DFT results

Task: estimate the HSE06 result for the C-vacancy pair (CO–VO) in monoclinic ZrO2 (charge -1, spin 1/2, on the O site with 4 Zr at a mean 2.21 Å and the O site with 3 Zr at a mean 2.09 Å, about C1 symmetry, nucleus: Zr with 7 O at 2.06 to 2.28 Å, 3.39 Å from the atom with the most spin) (remark: hardly checked against measurements for such a metal; much of the isotropic part may be the PAW potential's error; the isotropic part is numerically unsure by about 3 MHz; the orbital term is left out, and may be large; the isotropic part lacks core polarization).
Answer: isotropic ⁹¹Zr hyperfine coupling a -9.72 MHz

Q: What does r2SCAN on HSE06 geometries give for interstitial H next to interstitial H in HfZrO4 (Pc) (polar orthorhombic phase, Hf and Zr in alternate (001) planes, charge -1, spin 1/2, about C1 symmetry, nucleus: Zr with 7 O at 2.06 to 2.33 Å and 1 H at 2.22 Å, 3.71 Å from the atom with the most spin) (remark: hardly checked against measurements for such a metal; this charge is never the stable one; much of the isotropic part may be the PAW potential's error; the isotropic part is numerically unsure by about 3 MHz; the orbital term is left out, and may be large; the isotropic part lacks core polarization; in a test radical the isotropic part was over 25% off the all-electron value)?
A: The isotropic ⁹¹Zr hyperfine coupling a is 11.5 MHz.

Task: estimate the DD-PBE0 on HSE06 geometries result for a vacancy on the O sublattice (VO) in zircon-type ZrSiO4 (charge -1, spin 1/2, about Cs symmetry, nucleus: Zr with 7 O at 2.11 to 2.29 Å, 3.56 Å from the atom with the most spin) (remark: hardly checked against measurements for such a metal; much of the isotropic part may be the PAW potential's error; the isotropic part is numerically unsure by about 3 MHz; the orbital term is left out, and may be large; the isotropic part lacks core polarization).
Answer: isotropic ⁹¹Zr hyperfine coupling a 5.12 MHz